Calculations on an O atom (of a hydroxyl; neighbours In at 2.13 Å (which has 5 O), In at 2.19 Å (6 O); H at 0.979 Å; 0.98 Å from the defect) at interstitial H (charge +1; as a hydroxyl; nearest metals Zn at 2.3 Å, In at 2.5 Å, In at 2.6 Å, Ga at 2.8 Å and Zn at 3.0 Å) in InGaZnO4 (amorphous) with LAK ΔSCF on r²SCAN geometries (remark: a learned potential made the glass; without the cell's charged background, about 0.2 eV higher per unit of positive charge) yield an O 1s core-level binding energy shift relative to the O average in the defect-free film of 1.12 eV.